{"compound": "ferroelectric lithium metaniobate", "system": "point defect W_i", "method": "hybrid DFT (HSE06)", "remark": "a lower state may be missing; an unsure finite-size correction; the guest may have taken a host atom's site; this method missed its lab check on levels", "ZPL energy for hole capture by the +5 charge state [eV]": 3.30, "E_rel (h⁺ capture at q = +5) [eV]": 1.34, "average phonon energy for hole capture in charge state +5 [meV]": 79, "lower limit on the Huang–Rhys factor for hole capture by a center of charge +5": 17.0, "classical nonradiative hole-trapping barrier (defect charge +5 before capture) [eV]": 0.72, "PL band maximum ħω_max for radiative capture of a VBM hole in charge state +5 [eV]": 1.96}